DFT results

## SiO₂(101) (α-cristobalite) with a trimethylsilyl (TMS) coverage of 2.4 nm⁻², bound through O, and an OH coverage of 2.4 nm⁻², etch step (*O)Si(CH3)3 + HF(g) → *OH + SiF(CH3)3(g) (HF breaking the last Si-O back bond), cell area 1.63 nm²
transition-state theory on ωB97M-V//r2SCAN+rVV10 with a CCSD(T) cluster correction results
remark: r2SCAN+rVV10 missed its lab check on barriers
log10 of the rate of crossing the barrier in s⁻¹ (from the gas at 1 Torr, per free site, 25 °C): -14.1
log10 of the rate of crossing the barrier in s⁻¹ (from the gas at 1 Torr, per free site, 250 °C): -7.1
log10 of the rate of crossing the barrier in s⁻¹ (from the gas at 1 Torr, per free site, 600 °C): -3.3
log10 of the rate constant of crossing the barrier in s⁻¹ (from the adsorbed state, 25 °C): -11.3
log10 of the rate constant of crossing the barrier in s⁻¹ (from the adsorbed state, 250 °C): -1.0
log10 of the rate constant of crossing the barrier in s⁻¹ (from the adsorbed state, 600 °C): 4.4

## otherwise H-covered Si(110), reaction Si3H8(g) → SiH(SiH3)2* + H* (dissociative adsorption) at two bonded surface atoms (bare Si and bare Si), 1.25 nm² cell
transition-state theory on HSE06-D3(BJ)//r2SCAN+rVV10 with a ωB97M-V cluster correction results
remark: r2SCAN+rVV10 missed its lab check on barriers
log10 of the rate of crossing the barrier in s⁻¹ (from the gas at 1 Torr, per free site, 400 °C): 1.8
log10 of the rate of crossing the barrier in s⁻¹ (from the gas at 1 Torr, per free site, 600 °C): 1.5
log10 of the rate of crossing the barrier in s⁻¹ (from the gas at 1 Torr, per free site, 800 °C): 1.4
log10 of the rate of crossing the barrier in s⁻¹ (from the gas at 1 Torr, per free site, 1000 °C): 1.4
log10 of the rate constant of crossing the barrier in s⁻¹ (from the adsorbed state, 400 °C): 9.1
log10 of the rate constant of crossing the barrier in s⁻¹ (from the adsorbed state, 600 °C): 9.9

## clean Si(001)-2×1, reaction Si3H8(g) → SiH(SiH3)2* + H* (dissociative adsorption; SiH(SiH3)2 goes to the Ge atom and H to the Si atom) at the two atoms of one dimer (bare Si and bare Ge), 2.36 nm² cell
transition-state theory on r2SCAN+rVV10 results
remark: this method missed its lab check on barriers
log10 of the rate of crossing the barrier in s⁻¹ (from the gas at 1 Torr, per free site, 400 °C): 3.8
log10 of the rate of crossing the barrier in s⁻¹ (from the gas at 1 Torr, per free site, 600 °C): 2.9
log10 of the rate of crossing the barrier in s⁻¹ (from the gas at 1 Torr, per free site, 800 °C): 2.4
log10 of the rate of crossing the barrier in s⁻¹ (from the gas at 1 Torr, per free site, 1000 °C): 2.1
log10 of the rate constant of crossing the barrier in s⁻¹ (from the adsorbed state, 400 °C): 9.9
log10 of the rate constant of crossing the barrier in s⁻¹ (from the adsorbed state, 600 °C): 10.3